Formula & Space group & lab value & Functional & Remark & ΔHf [eV atom⁻¹] \\
\hline
silicon carbide (SiC) & P6₃/mmc, hexagonal & SiC (phase not stated): formation enthalpy = -0.338 eV/atom (298 K, marked uncertain) & DFT-r2SCAN & doubtful: it includes the strain energy of another functional's geometry & 0.50 \\
CdPTe₃ & C2/m, monoclinic & - & TPSS & doubtful: it includes the strain energy of another functional's geometry & -0.05 \\
MgZn₅Te₆ & Pmm2, orthorhombic & - & PET-OMAD-S (machine-learned potential) & - & -0.47 \\
CaAg2O2 & I41/amd & - & DFT-r2SCAN & - & -1.27 \\
In₃B₄As₃Sb₄ & R3m, rhombohedral & - & PET-OMAD-S (machine-learned potential) & - & 0.31 \\
SnGeSiO₆ & P2, monoclinic & - & DFT-r2SCAN & doubtful: it includes the strain energy of another functional's geometry & -2.03 \\
Hf₅CP₄ & R3̄m, rhombohedral & - & DFT-PBEsol & - & -1.21 \\
Mn3Ge & P63/mmc & - & DFT (LDA) & doubtful: it includes the strain energy of another functional's geometry & 0.03 \\
Mg₂CrMn₂O₈ & Pmn2₁, orthorhombic & - & PBE+U & - & -2.31 \\
AuSb₄ & C2/c, monoclinic & - & DFT-PBEsol & - & 0.05 \\
CaIn₂ & Fd3̄m, cubic & - & SCAN & - & -0.53 \\
ordered AlTe₀.₅Se₀.₅ & P4/mmm, tetragonal & - & TPSS & - & 0.00 \\